[optB88-vdW//rev-vdW-DF2] the reaction SiHCl* → SiH* + Cl* on Rh(111) (remark: the same calculation in rev-vdW-DF2 missed its lab check): activation barrier relative to the adsorbed reactant = 0.10 eV